Calculated properties

* orthorhombic RbCu$_2$Br$_3$ in Cmcm, #63, Se dopant on a Br site (4-fold site), 1/12 substitution: hybrid DFT (HSE06) length of lattice vector a 9.854 Å, b-axis lattice constant 12.94 Å, unit cell dimension c 5.583 Å, average nearest-neighbor distance at the 4-coordinate dopant site 2.379 Å, lattice volume change on a per-atom basis -1.202 %